DFT results

With r2SCAN on HSE06 geometries, we obtain for Cl on O's site in monoclinic ZrO2 (P21/c) (charge +2, spin 1/2, on the O site with 3 Zr at a mean 2.09 Å, about C1 symmetry, nucleus: Zr with 6 O at 2.03 to 2.20 Å and 1 Cl at 2.48 Å, 4.2 Å from the atom with the most spin) (remark: this charge is never the stable one; the isotropic part is numerically unsure by about 3 MHz; the isotropic part lacks core polarization; in a test radical the isotropic part was over 25% off the all-electron value) an isotropic ⁹¹Zr hyperfine coupling a of 2.57 MHz.
With HSE06, we obtain for a vacancy of Hf next to a vacancy of O in HfZrO4 (Pc) (polar orthorhombic phase, Hf and Zr in alternate (001) planes, charge -3, spin 1/2, on the O site with 2 Hf and 1 Zr at a mean 2.11 Å, about C1 symmetry, nucleus: Zr with 6 O at 2.02 to 2.28 Å, with the most spin) (remark: hardly checked against measurements for such a metal; much of the isotropic part may be the PAW potential's error; the isotropic part is numerically unsure by about 3 MHz; the orbital term is left out, and may be large; the isotropic part lacks core polarization) an isotropic ⁹¹Zr hyperfine coupling a of -123 MHz.